Simulation summary

## Si solute occupying a host-atom site in the Σ5 (210)/[001] symmetric tilt GB of fcc Cu, 30-site bicrystal (narrowest width 3.6 Å, GBs 12 Å apart) with one Si per 0.14 nm² of GB, stretched normal to the GB plane at 0 K with the lateral cell vectors frozen, strain defined with respect to the clean GB cell's length
r2SCAN meta-GGA results
remark: not fully relaxed
max. cavity radius r$_{max}$ (to nearest nucleus, ε = 21%): 2.8 angstrom
maximum lateral displacement between neighbouring atoms at 21% strain: 2.1 angstrom